First-principles data

1. short-circuited bottom SrRuO₃(001) (SrO-terminated) / tetragonal P4mm BaTiO₃(001) / top Pd(001) capacitor, film 17 cation planes thick, TiO₂-terminated, cubic perovskite SrRuO₃ and fcc Pd both strained to fit the film, abrupt interfaces and a single domain, polarized downward, planes counted in the direction of P: r2SCAN+rVV10 (remark: not checked against measurements) average atoms-in-molecules (AIM) charge per cation in cation layer 1 2.18 e, average atoms-in-molecules (AIM) charge per cation in cation layer 2 1.57 e, average atoms-in-molecules (AIM) charge per cation in cation layer 3 2.29 e, average atoms-in-molecules (AIM) charge per cation in cation layer 4 1.56 e, average atoms-in-molecules (AIM) charge per cation in cation layer 5 2.29 e, average atoms-in-molecules (AIM) charge per cation in cation layer 6 1.56 e
2. a shorted capacitor of polar (Pca21) Hf0.5Zr0.5O2 (001) between Mo(110) electrodes, 8 cation planes thick, ordered alloy, bcc Mo strained to fit the film, abrupt single-domain model, polarization counted from cubic fluorite, with Hf in place of all the outermost cations at its top interface, polarized away from the top interface, planes counted from the interface that the polarization points away from: r2SCAN+rVV10 (remark: not checked against measurements) average atoms-in-molecules (AIM) charge per cation in cation layer 1 2.44 e, average atoms-in-molecules (AIM) charge per cation in cation layer 2 2.67 e, average atoms-in-molecules (AIM) charge per cation in cation layer 3 2.67 e, average atoms-in-molecules (AIM) charge per cation in cation layer 4 2.67 e, average atoms-in-molecules (AIM) charge per cation in cation layer 5 2.67 e, average atoms-in-molecules (AIM) charge per cation in cation layer 6 2.67 e
3. shorted FeCAP made of (111)-oriented Pca21 ZrO₂ and Ru(0001) electrodes, 6 cation planes thick, hcp Ru strained to fit the film, abrupt single-domain model, polarization counted from cubic fluorite, polarized from bottom to top, with one O vacancy just under cation plane 2 from the bottom (by its place in the cubic fluorite), on a site that is fourfold in the bulk, one per 46 Å², neutral cell, planes counted from the interface that the polarization points away from: r2SCAN+rVV10 (remark: not checked against measurements; the defect may be spread over several sites) average atoms-in-molecules (AIM) charge per cation in cation layer 1 2.51 e, average atoms-in-molecules (AIM) charge per cation in cation layer 2 2.67 e, average atoms-in-molecules (AIM) charge per cation in cation layer 3 2.69 e, average atoms-in-molecules (AIM) charge per cation in cation layer 4 2.68 e, average atoms-in-molecules (AIM) charge per cation in cation layer 5 2.68 e, average atoms-in-molecules (AIM) charge per cation in cation layer 6 2.53 e
4. wurtzite Al₀.₆₇Sc₀.₃₃N(0001) film sandwiched between Si-terminated NiSi₂(111) electrodes under short-circuit conditions, 8 cation planes thick, ordered alloy with zigzag chains of the rarer cation, fluorite-type NiSi2 strained to fit the film, abrupt single-domain model, polarized from bottom to top, with one N vacancy in the outermost layer at the top interface, one per 83 Å², neutral cell, planes counted from the interface that the polarization points away from: r2SCAN+rVV10 (remark: not checked against measurements) average atoms-in-molecules (AIM) charge per cation in cation layer 1 2.22 e, average atoms-in-molecules (AIM) charge per cation in cation layer 2 2.23 e, average atoms-in-molecules (AIM) charge per cation in cation layer 3 2.23 e, average atoms-in-molecules (AIM) charge per cation in cation layer 4 2.23 e, average atoms-in-molecules (AIM) charge per cation in cation layer 5 2.23 e, average atoms-in-molecules (AIM) charge per cation in cation layer 6 2.22 e
5. wurtzite Zn₀.₆₇Mg₀.₃₃O(0001) film sandwiched between N-terminated HfN(111) electrodes under short-circuit conditions, film thickness: 8 cation planes, alloy order: zigzag minority-cation chains, electrodes: rock-salt HfN strained to the film, interfaces: abrupt, single domain, plane order: tail to head of P: r2SCAN+rVV10 (remark: not checked against measurements; an electrode reconstructed) average atoms-in-molecules (AIM) charge per cation in cation layer 1 1.39 e, average atoms-in-molecules (AIM) charge per cation in cation layer 2 1.40 e, average atoms-in-molecules (AIM) charge per cation in cation layer 3 1.41 e, average atoms-in-molecules (AIM) charge per cation in cation layer 4 1.41 e, average atoms-in-molecules (AIM) charge per cation in cation layer 5 1.41 e, average atoms-in-molecules (AIM) charge per cation in cation layer 6 1.41 e
6. shorted capacitor of polar (Pca21) Hf0.5Zr0.5O2 (001) on Ti-ended TiN(111) and under Al(111), 8 cation planes thick, ordered alloy, rock-salt TiN and fcc Al strained to fit the film, abrupt single-domain model, polarization counted from cubic fluorite, polarized away from the top interface, planes counted from the interface that the polarization points away from: r2SCAN+rVV10 (remark: not checked against measurements; the top electrode is strained by up to 6.9%; an electrode reconstructed; the film became distorted at an interface) average atoms-in-molecules (AIM) charge per cation in cation layer 1 2.57 e, average atoms-in-molecules (AIM) charge per cation in cation layer 2 2.67 e, average atoms-in-molecules (AIM) charge per cation in cation layer 3 2.67 e, average atoms-in-molecules (AIM) charge per cation in cation layer 4 2.67 e, average atoms-in-molecules (AIM) charge per cation in cation layer 5 2.67 e, average atoms-in-molecules (AIM) charge per cation in cation layer 6 2.64 e
7. Pt(111)/Pca2_1-Hf₀.₅Zr₀.₅O₂(111)/Pt(111) junction in short circuit, 6 cation planes thick, ordered alloy, fcc Pt strained to fit the film, abrupt single-domain model, polarization counted from cubic fluorite, polarized from bottom to top, with one O vacancy just under cation plane 3 from the bottom (by its place in the cubic fluorite), on a site that is threefold in the bulk, one per 45 Å², neutral cell, planes counted from the interface that the polarization points away from: r2SCAN+rVV10 (remark: not checked against measurements; an electrode reconstructed; the defect may be spread over several sites) average atoms-in-molecules (AIM) charge per cation in cation layer 1 2.56 e, average atoms-in-molecules (AIM) charge per cation in cation layer 2 2.67 e, average atoms-in-molecules (AIM) charge per cation in cation layer 3 2.67 e, average atoms-in-molecules (AIM) charge per cation in cation layer 4 2.68 e, average atoms-in-molecules (AIM) charge per cation in cation layer 5 2.67 e, average atoms-in-molecules (AIM) charge per cation in cation layer 6 2.58 e
8. a shorted capacitor of polar (Pca21) Hf0.5Zr0.5O2 (111) between Ru(0001) electrodes, 6 cation planes thick, ordered alloy, hcp Ru strained to fit the film, abrupt single-domain model, polarization counted from cubic fluorite, with W in place of the metal of the electrode's first plane at its top interface, polarized away from the top interface, planes counted from the interface that the polarization points away from: r2SCAN+rVV10 (remark: not checked against measurements) average atoms-in-molecules (AIM) charge per cation in cation layer 1 2.50 e, average atoms-in-molecules (AIM) charge per cation in cation layer 2 2.67 e, average atoms-in-molecules (AIM) charge per cation in cation layer 3 2.67 e, average atoms-in-molecules (AIM) charge per cation in cation layer 4 2.67 e, average atoms-in-molecules (AIM) charge per cation in cation layer 5 2.67 e, average atoms-in-molecules (AIM) charge per cation in cation layer 6 2.51 e
9. slab of Pca2_1 Hf₀.₅Zr₀.₅O₂(001) in contact on both sides with the Si face of short-circuited CoSi₂(001) electrodes, 8 cation planes thick, ordered alloy, fluorite-type CoSi2 strained to fit the film, abrupt single-domain model, polarization counted from cubic fluorite, with 1/2 O removed and 1/2 N added for each outermost cation at its top interface, polarized away from the top interface, planes counted from the interface that the polarization points away from: r2SCAN+rVV10 (remark: not checked against measurements; the electrode is strained by up to 5.1%) average atoms-in-molecules (AIM) charge per cation in cation layer 1 2.52 e, average atoms-in-molecules (AIM) charge per cation in cation layer 2 2.67 e, average atoms-in-molecules (AIM) charge per cation in cation layer 3 2.67 e, average atoms-in-molecules (AIM) charge per cation in cation layer 4 2.67 e, average atoms-in-molecules (AIM) charge per cation in cation layer 5 2.67 e, average atoms-in-molecules (AIM) charge per cation in cation layer 6 2.67 e
10. slab of Pca2_1 ZrO₂(001) in contact on both sides with the Si face of short-circuited WSi₂(001) electrodes, 8 cation planes thick, tetragonal WSi2 strained to fit the film, abrupt single-domain model, polarization counted from cubic fluorite, polarized from bottom to top, with one O moved from the film's outermost layer into the electrode at the bottom interface, one per 53 Å², neutral cell, planes counted from the interface that the polarization points away from: r2SCAN+rVV10 (remark: not checked against measurements) average atoms-in-molecules (AIM) charge per cation in cation layer 1 2.52 e, average atoms-in-molecules (AIM) charge per cation in cation layer 2 2.68 e, average atoms-in-molecules (AIM) charge per cation in cation layer 3 2.68 e, average atoms-in-molecules (AIM) charge per cation in cation layer 4 2.68 e, average atoms-in-molecules (AIM) charge per cation in cation layer 5 2.68 e, average atoms-in-molecules (AIM) charge per cation in cation layer 6 2.68 e
11. shorted FeCAP made of (001)-oriented Pca21 Hf₀.₅Zr₀.₅O₂ and Au(110) electrodes, t_FE = 8 cation layers, ordered cations, fcc-Au strained to the FE lattice, abrupt monodomain model, P vs. cubic fluorite, layer 1 at the interface P points away from: r2SCAN+rVV10 (remark: not checked against measurements; the electrode is strained by up to 6.0%; an electrode reconstructed) average atoms-in-molecules (AIM) charge per cation in cation layer 1 2.61 e, average atoms-in-molecules (AIM) charge per cation in cation layer 2 2.67 e, average atoms-in-molecules (AIM) charge per cation in cation layer 3 2.68 e, average atoms-in-molecules (AIM) charge per cation in cation layer 4 2.68 e, average atoms-in-molecules (AIM) charge per cation in cation layer 5 2.68 e, average atoms-in-molecules (AIM) charge per cation in cation layer 6 2.68 e
12. short-circuited metal-insulator-metal stack (metal: Mo(110), insulator: wurtzite Ga₀.₆₇Sc₀.₃₃N(0001)), 8 cation planes thick, ordered alloy with zigzag chains of the rarer cation, bcc Mo strained to fit the film, single domain, planes counted from the interface that the polarization points away from: r2SCAN+rVV10 (remark: not checked against measurements; the electrode is strained by up to 5.2%; an interface reacted) average atoms-in-molecules (AIM) charge per cation in cation layer 1 1.40 e, average atoms-in-molecules (AIM) charge per cation in cation layer 2 1.69 e, average atoms-in-molecules (AIM) charge per cation in cation layer 3 1.70 e, average atoms-in-molecules (AIM) charge per cation in cation layer 4 1.70 e, average atoms-in-molecules (AIM) charge per cation in cation layer 5 1.70 e, average atoms-in-molecules (AIM) charge per cation in cation layer 6 1.69 e